Calculated properties

We ran HSE06 on a Si vacancy near the nitrided SiO₂/4H-SiC interfaces on both polar faces (0.6 Å into the 4H-SiC from interface 1, the Si face, (0001), of 4H-SiC against nitrided SiO2, at a site bonded to 3 C + 1 N) (remark: one site in one model; one charge is only metastable; this method missed its lab check) and found that its (-3/-4) charge transition level above the VBM of 4H-SiC is 3.50 eV, its -3/-4 transition level below the CBM of 4H-SiC is -0.37 eV, its (-3/-4) charge transition level above the VBM of amorphous SiO₂ is 6.06 eV and its thermodynamic transition level (-3/-4), energy below the conduction band minimum of amorphous SiO₂ is 1.42 eV.